r2SCAN gives monoclinic VLaO4 a highest polar longitudinal optical phonon frequency of 943 1/cm.

r2SCAN predicts that c-HfO2 has a highest polar longitudinal optical phonon frequency of 634 1/cm.

r2SCAN predicts that Ca4SiN4 in P21/c has a highest polar longitudinal optical phonon frequency of 808 1/cm.

r2SCAN predicts that PtFeHf2Sb2 in I-42d has a highest polar longitudinal optical phonon frequency of 293 1/cm.